Calculated properties

Crystal & Case & Method & Remark & Lower limit of log_10[R$_{uptake}$(Mo(110))/R$_{uptake}$(ZrO$_2$)] at 250 °C & Lower limit of log_10[R$_{uptake}$(Mo(110))/R$_{uptake}$(ZrO$_2$)] at 400 °C & Lower limit of log_10[R$_{uptake}$(Mo(110))/R$_{uptake}$(ZrO$_2$)] at 550 °C & Upper limit of log10 of the uptake rate on Mo(110) over that on ZrO$_2$ at 250 °C & Upper limit of log10 of the uptake rate on Mo(110) over that on ZrO$_2$ at 400 °C & Upper limit of log10 of the uptake rate on Mo(110) over that on ZrO$_2$ at 550 °C \\
\hline
bare Mo(110) versus hydroxylated monoclinic ZrO$_2$($\bar{1}$11), with 4.5 bridging OH per nm² & initial uptake of MoCl5 after the inhibitor acetylacetone (enol) (100 Pa; a layer with a one-molecule gap in each cell wherever it stays), precursor at 10 Pa & transition-state theory on rev-vdW-DF2//r²SCAN+rVV10 (no better than guessing on published processes) & this method missed its lab check on sticking probabilities; first steps on ideal surfaces, not a film's selectivity; the limits are for a further step that takes 1 s or no time; this approach missed its lab check on selectivity; uptake on Mo(110) may be too high; uptake on ZrO2 may be too high & 0.0 & 0.0 & -3.0 & 4.3 & 5.8 & 5.7 \\